Computed values

Q: What does PW91 give for ordered K0.8Na0.2Cl (space group #166)?
A: The calculated smallest valence-to-conduction band gap at the same k-point is 4.976 eV.

Q: What does DFT-PBEsol give for ordered ZnSe0.5Te0.5 (space group #160) (remark: without LO-TO splitting)?
A: The highest phonon wavenumber at q = 0 (without LO–TO splitting) is 214 cm^-1.

Q: What does DFT-PBEsol give for TaBi2SbO8 (space group #8)?
A: The formation energy per atom is -1.83 eV/atom.

Task: estimate the HSE06@PBE result for Si3As3N (space group #176) (ε_biax = -1.5% in the (0001) plane).
Answer: calculated electronic band gap 0.70 eV

Task: estimate the DFT-PBEsol result for Hf2ZrO6 (space group #21) (in the GeHf2O6 lattice).
Answer: lowest zone-center optical phonon frequency (negative if imaginary) -144.2 cm^-1

Task: estimate the DFT (r2SCAN) result for CdZn2Ca3S3Se3 (space group #157).
Answer: formation energy per atom -1.45 eV/atom

Task: estimate the DFT (r2SCAN) result for AuScSi (space group #187) (ε_biax = -0.5% in the (0001) plane) (remark: doubtful: the average over energy may be far from the value at the Fermi level itself, and can even change the other way).
Answer: near-Fermi-level density of states (DOS, window half-width ≈ 0.2 eV) 0.248 states/eV per atom

Task: estimate the DFT (LDA) result for MnZn3SeTe3 (space group Amm2) (at 1 GPa).
Answer: magnetization M 0.62 Bohr magnetons per atom